Computed values

r2SCAN ΔSCF on r2SCAN+rVV10 geometries run on clean (1-102) face of Al2O3 in the alpha phase, C atom (bonded to O and 2 C; one of 2 alike) of intact adsorbed acetylacetone (enol), coverage 0.82 per nm² (remark: not checked against measurements; at best metastable, as a reacted form is lower; less sure, as electrons probably drifted into a level that the hole pulls down) finished: core-level C 1s binding-energy shift (relative to C bonded to O and 2 C in gaseous Hacac, C-O 1.25 Å, C-C 1.43 to 1.50 Å) = 0.36 eV, final-state (screening) part of the C 1s shift (relative to C bonded to O and 2 C in gaseous Hacac, C-O 1.25 Å, C-C 1.43 to 1.50 Å) = -1.45 eV
RPA@PBEsol//r2SCAN+rVV10 run on α-quartz SiO2(10-10) with 7.6 vicinal silanols per nm², after adsorbing 1.5 HCl per nm², reaction HCl(g) → HCl(surface, split or whole), 1.31 nm² cell (remark: not checked against measurements) finished: mean reaction energy (from zero up to this coverage) = -0.23 eV
HSE06 run on C on O's site near the interface of amorphous SiO2 on β-Ga2O3(-201), 3.2 Å into the β-Ga2O3 from interface 1 (remark: one site in one model; a metastable level; includes a wider rearrangement of the stack; an unsure charge correction; this method missed its lab check) finished: transition level above valence band of β-Ga2O3 (+5/+4) = 0.44 eV
PBEsol run on p(2×2)-O on Ru(0001) at a quarter monolayer in hcp hollows, band of the Ru-C stretch of CH3 bonded to Ru (one mode per cell) at the reacting site after the step InMe3 → InMe2* + Me*, 1.0 nm² cell (remark: not checked against measurements; another conformer than in r2SCAN+rVV10; the product may have lower forms) finished: infrared intensity (per cell, field normal to the surface) = 2.9 km/mol
r2SCAN+rVV10 run on one Cl atom on free-standing graphene with a divacancy whose 4 rim atoms each carry one H, at the transition state for passing through finished: harmonic wavenumber of the guest with the sheet held still (highest mode) = 457 cm-1, harmonic wavenumber of the guest with the sheet held still (2nd highest mode) = 329 cm-1, harmonic wavenumber of the guest with the sheet held still (3rd highest mode) = 112 cm-1
ωB97M-V/SMD//B3LYP-D4 run on aqueous cleavage of the Si-C bond of SiF3-CH2SiH3 (a cluster model of SiC or SiCO) by F⁻ with NH4⁺, 3 further explicit waters, etchant at 1 mol/L, its parts already together, associative path (remark: this method missed its lab check) finished: electronic energy of the reactant complex relative to the separated reactants = -6.6 kJ/mol, electronic energy of the first transition state relative to the separated reactants (Si-F forms and Si-O forms) = 10.7 kJ/mol, electronic energy of the intermediate relative to the separated reactants (adduct) = -64.6 kJ/mol, electronic energy of the second transition state relative to the separated reactants (Si-C breaks and H transfer) = 48.1 kJ/mol, electronic energy of the product complex relative to the separated reactants = -162.1 kJ/mol
r2SCAN run on cubic Rh (Fm-3m, #225), K impurity (remark: this method missed its lab check on differences between solutes) finished: equilibrium activation energy of diffusion by vacancies, from its most stable site = 2.88 eV
DD-PBE0 on HSE06 geometries run on HfZrO4 (Pc), Ga on Hf's site next to W on Hf's site, polar orthorhombic phase, Hf and Zr in alternate (001) planes, charge -1, spin 1, about C1 symmetry, nucleus: Ga with 5 O at 1.94 to 2.09 Å, part of the defect, 3.65 Å from the atom with the most spin finished: quadrupole coupling eQVzz/h of ⁶⁹Ga = 9.02 MHz, net spin on the atom (in its Voronoi cell) = 0.006 electrons